a-Mo56Ni32Nb12; r2SCAN meta-GGA (remark: a learned potential made the glass); specific heat capacity in the harmonic approximation at 100 K 0.183 J/g·K; specific heat capacity in the harmonic approximation at 150 K 0.235 J/g·K; specific heat capacity in the harmonic approximation at 200 K 0.260 J/g·K; specific heat capacity in the harmonic approximation at 250 K 0.272 J/g·K; specific heat capacity in the harmonic approximation at room temperature 0.280 J/g·K; specific heat capacity in the harmonic approximation at 400 K 0.288 J/g·K